DFT results

Formula & Space group & Case & Theory & Remark & Result \\
\hline
corundum (Al$_2$O$_3$) & - & Ge–Mg defect pair (Ge$_\text{Al}$–Mg$_\text{Al}$), charge +1, spin 1/2, about C1 symmetry, nucleus: O with 4 Al at 1.87 to 2.03 Å, 2.56 Å from the atom with the most spin & r²SCAN on HSE06 geometries & HSE06, which gave the structure, may spread the hole too far; in a test radical the isotropic part was over 25% off the all-electron value & ¹⁷O hyperfine coupling (A$_{xx}$ + A$_{yy}$ + A$_{zz}$)/3 -18.0 MHz; axial component of the ¹⁷O hyperfine tensor, (A∥ − A$_{iso}$)/2 -22.2 MHz \\
Si$_2$CN$_4$ & #41 & Ta-on-C substitution (Ta$_\text{C}$) & DFT-HSE06 & the carriers may be the host's own; a charge may not be stable; a further charge may be stable; this method missed its lab check & lower limit of the stable charge states -3 e \\
hexagonal La$_2$O$_3$ & - & Zr–H defect pair (Zr$_\text{La}$–H$_\text{i}$), charge +1, spin 1/2, about C1 symmetry, nucleus: Zr with 5 O at 2.05 to 2.22 Å and 1 H at 2.42 Å, part of the defect, 2.42 Å from the atom with the most spin & r²SCAN on HSE06 geometries & hardly checked against measurements for such a metal; this charge is never the stable one; much of the isotropic part may be the PAW potential's error; the isotropic part is numerically unsure by about 3 MHz; the orbital term is left out, and may be large; the isotropic part lacks core polarization; in a test radical the isotropic part was over 25% off the all-electron value & ⁹¹Zr Fermi contact term A$_{iso}$ -178 MHz \\
glassy InGaZnO$_4$ & - & O atom (neighbours In at 2.06 Å (which has 4 O), In at 2.07 Å (4 O), In at 2.17 Å (6 O); 2.48 Å from the defect) at an O vacancy (charge +2; the missing O was bonded to 3 In; nearest metals In at 2.1 Å, In at 2.2 Å, In at 2.4 Å, Ga at 3.2 Å and In at 3.3 Å) & r²SCAN with half a core hole & such values missed their lab check; a learned potential made the glass & oxygen K-edge absorption threshold shift ΔE relative to the same atom in the absence of the defect -0.11 eV; O K-edge XAS centroid shift vs. the same atom in the defect-free structure -0.26 eV \\
rutile SnO$_2$ & #136 & Ni interstitial defect (Ni$_\text{i}$), q = +2, S = 2/2, without phonon–carrier scattering, orientational average & HSE06 (partly with r²SCAN force constants) + T-matrix and Boltzmann transport & the same calculation in r2SCAN missed its lab check on dopants that give free carriers; the defect's scattering is probably a little low; leaves out scattering by the defect's spin or reorientation & phonon thermal conductivity at 300 K and a defect density of 1 × 10¹⁷ cm⁻³ 47.7 W/m-K; lattice component of the thermal conductivity at 300 K with 1 × 10¹⁸ defects per cm³ 47.4 W/m-K; phonon thermal conductivity at 300 K and a defect density of 1 × 10¹⁹ cm⁻³ 45.2 W/m-K; lattice thermal conductivity (LTC) with 1 × 10^20 defects/cm^3 at T = 300 K 33.2 W/m-K; 300 K lattice thermal conductivity at a defect density of 1E21 cm-3 15.1 W/m-K \\
γ-InSe (R3m) with Br on 3.12% of the Se sites (5.3×10²⁰ cm⁻³) & - & bulk layered crystal, periodic array of neutral dopants, site beside 3 In (in its layer's upper half, along z), at the undoped r2SCAN+rVV10 lattice, site symmetry 3m, no spin-orbit coupling & HSE06 on r²SCAN+rVV10 geometries & not checked against measurements & theoretical host E$_g$ without dopants 1.118 eV \\
InP (indium phosphide) & #216 & O on P's site at the P core of the 90° Shockley partial, Burgers vector 1/6⟨112⟩, line along ⟨110⟩, glide plane (111), core structure: glide set, with the double-period reconstruction, one defect per 16.7 Å of line & dielectric-dependent r²SCAN hybrid on r²SCAN geometries & the same calculation in r2SCAN missed its lab check in Si; includes the potential of a charged line, which depends on the cell & segregation energy from the bulk (charge state +1) to the dislocation core (charge state -1), Fermi level at mid-gap, sign chosen so that positive means attraction 1.31 eV \\
zinc-blende CdS & F-43m & interstitial Pt, with the pure elements as reservoirs & rev-vdW-DF2 with HSE06 band edges & a lower state may be missing; not checked against measurements & defect formation energy at mid-gap 1.80 eV; favoured charge state with the Fermi energy at the middle of the band gap 0.00 e \\
baddeleyite (ZrO$_2$) & - & C-on-O substitution (C$_\text{O}$), on O bonded to 4 Zr at 2.21 Å on average, magnetization 1 μB per cell at charge +1 and 0 μB per cell at charge 0, not the lowest-energy form at charge +1 & DFT-HSE06 & one charge is never the lowest (negative U); such energies were too low in their lab check & vertical emission energy for radiative capture of an electron by the defect in charge state +1 1.26 eV; vertical electron photoionization energy of the defect in charge state 0 3.60 eV \\
bond-breaking step Ti(C$_6$H$_6$)$_2$* → Ti(C$_6$H$_6$)* + C$_6$H$_6$* on C54-TiSi$_2$(131) (a < b < c) terminated in Si/Ti & - & - & optB88-vdW//rev-vdW-DF2 & this method puts whole depositions too far uphill & ΔE of reaction with adsorbates at infinite separation -1.97 eV \\
the aqueous cleavage of the Si-N bond of Si(NH2)2(OH)-NH2 (a cluster model of silicon nitride) by HF2⁻ with NH4⁺ & - & 3 further explicit waters, etchant at 1 mol/L, its parts already together, associative path & B3LYP-D4/C-PCM & this method missed its lab check; ωB97M-V's Si-N barriers are far below those from measured etch rates & rise in G at 25 °C evaluated between the same two points as the ωB97M-V barrier 14.3 kJ mol⁻¹ \\
HfCp2(NH)Cl2 adsorbed on Hf/N-terminated HfN(100) & - & - & RPBE//rev-vdW-DF2 & the same calculation in rev-vdW-DF2 missed its lab check & ΔE$_{form}$, energy zero set by solid Hf and CH$_4$, HCl, NH$_3$ and H$_2$ gases 7.24 eV \\
Ge4Se3S & P-1 & interstitial Pd, an ordered alloy, with the pure elements as reservoirs & DFT-HSE06 & a lower state may be missing; a hybrid suits this metal reservoir poorly; not checked against measurements & defect formation energy at mid-gap 0.08 eV; favoured charge state with the Fermi energy at the middle of the band gap 0.00 e; formation energy E$_f$ of the defect with charge +2 for a Fermi level at the top of the valence band -0.47 eV; formation energy E$_f$ of the defect with charge +1 for a Fermi level at the top of the valence band -0.24 eV; formation energy E$_f$ of the defect with charge 0 for a Fermi level at the top of the valence band 0.08 eV \\
single free-standing layer of hexagonal BN & - & one impact of a neutral 5 eV F atom, incident along the normal, on a line that passes 0.71 Å from B at the top and 0.73 Å from N at the top, slab at 0 K & DFT-r2SCAN & not checked against measurements; one trajectory, not a mean & energy of the relaxed slab containing the F, plus the ejecta at rest, minus that of the untouched slab and the free projectile -1.40 eV \\
glassy In$_2$O$_3$ & - & O atom (bonded to 3 In; 3.19 Å from the defect) at an O vacancy holding two H (charge +2; as one H on metal and a hydroxyl; the missing O was bonded to 4 In; nearest metals In at 2.1 Å, In at 2.1 Å, In at 2.4 Å, In at 2.6 Å and In at 3.5 Å) & DFT-r2SCAN & such values missed their lab check; a learned potential made the glass & ¹⁷O QCC (C_Q) 6.01 MHz; quadrupolar asymmetry parameter η$_Q$ 0.23 \\
gas-phase reaction Ru(cymene) + C6H5OH → RuH(OC6H5)(cymene) & - & second reactant: a molecular model of a phenolic hydroxyl; surface modeled: an oxidised carbon mask, or a resist; cymene: p-cymene & ωB97M-V//ωB97X-D3(BJ) (ωB97X-V for some structures) & not checked against measurements; another of the model's groups binds in the highest saddle, which may lie too low & 298 K activation enthalpy for the singlet channel measured from the separated-reactant asymptote -58.1 kJ mol⁻¹ \\
Al$_7$BN$_8$ & #8 & vanadium-on-B substitution, chemically ordered alloy & DD-RSH-CAM & - & closest vanadium–nitrogen distance, charge state -1 2.12 Å; distance of the V atom from the lattice site, charge -1 0.22 Å \\
amorphous In-Ga-Zn oxide (In:Ga:Zn = 2:3:1) & - & Zn atom (bonded to 4 O; 2.97 Å from the defect) at an O vacancy (charge +2; the missing O was bonded to 2 In and 1 Ga; nearest metals In at 1.7 Å, Ga at 2.1 Å, In at 2.5 Å, Ga at 2.8 Å and Zn at 3.0 Å) & DFT-r2SCAN & such values missed their lab check; a learned potential made the glass; includes a lasting rearrangement of the glass & ⁶⁷Zn NQCC (C_Q) 28.1 MHz; quadrupolar asymmetry parameter η$_Q$ 0.64 \\
4H-SiC substrate with its polar faces covered by nitrided SiO$_2$ & - & O vacancy (charge 0; 0.6 Å into the amorphous SiO2 from the interface at the C face (000-1) of 4H-SiC; nearest its centre are Si at 1.0 Å, C at 1.2 Å and O at 1.8 Å) in a stack & PBEsol on HSE06 geometries & atoms' shifts narrowly missed their lab check; one small model of the interface; a lower structure may be missing & defect-induced Si 2p BE shift in the initial-state approximation (one atom, 2.6 Å from the defect center) 0.15 eV; defect-induced Si 2p BE shift in the initial-state approximation (one atom, 2.9 Å from the defect center) 0.12 eV; defect-induced Si 2p BE shift in the initial-state approximation (one atom, 3.1 Å from the defect center) 0.10 eV; initial-state contribution to the defect-induced N 1s binding-energy shift ΔE$_B$, averaged over 2 atoms at a distance of 3.1 Å from the defect center 0.04 eV; defect-induced O 1s BE shift in the initial-state approximation (one atom, 3.3 Å from the defect center) -0.05 eV; defect-induced N 1s BE shift in the initial-state approximation (one atom, 3.4 Å from the defect center) 0.03 eV \\
SiH$_3$Cl* → SiH$_2$Cl* + H* on Cl-precovered Co/Si-terminated CoSi(100) (8.5 Cl/nm²) & - & 1.17 nm² surface supercell & optB88-vdW//rev-vdW-DF2 & the same calculation in rev-vdW-DF2 missed its lab check on clean surfaces' barriers; the surface itself rearranges & apparent activation barrier, referenced to the gas-phase reactant 0.82 eV \\
Si0.5Ge0.5(100)-(2×1), with one H on each dimer atom & - & etch step Cl2(g) → Cl (on a further Ge) + Cl (on a further Si), with the surface's Si-Ge parted (the first reaction of Cl2 near the Si-Ge dimer bond of (*Ge)2(*GeH)SiH), near the site: one Ge atom starts bonded to H at 1.54, Si at 2.40, Si at 2.41, Si at 2.44 Å, 1.22 nm² cell & r²SCAN+rVV10 & one random arrangement of the alloy & r‡(Cl-Cl), bond cleaved in the reaction 2.26 Å; lower-bound estimate of the imaginary harmonic frequency at the transition state 119 cm-1 \\
SiC & F-43m & interstitial N at the Si core of the 90° Shockley partial, Burgers vector 1/6⟨112⟩, line along ⟨110⟩, glide plane (111), core structure: glide set, with the double-period reconstruction, one defect per 12.3 Å of line & DFT-r2SCAN & this method missed its lab check in Si; the core shifts or is rebuilt, so it depends on the defects' spacing & binding energy to the dislocation in charge state +1 (positive = attractive) 4.12 eV; binding energy to the dislocation in charge state +2 (positive = attractive) 4.07 eV; binding energy to the dislocation in charge state 0 (positive = attractive) 3.35 eV \\
zinc-blende CdTe & - & cadmium–tellurium divacancy (Vac$_\text{Cd}$–Vac$_\text{Te}$), charge 0, atom: Cd with 3 Te at 2.76 to 2.78 Å, 3.5 Å from the defect & HSE06 ΔSCF on r²SCAN geometries & such values missed their lab check, which had only other elements & change in cadmium 3d binding energy from its perfect-crystal value 0.56 eV \\
ordered Mg$_{0.5}$Zn$_{0.5}$Se & #115 & Fe interstitial defect (Fe$_\text{i}$), chemically ordered alloy & DD-RSH-CAM & a lower state may be missing; less sure for a partly filled d or f shell; this method missed its lab check & transition level ε(2+/+) measured from the VBM 2.61 eV; transition level ε(2+/+) measured down from the CBM 1.14 eV \\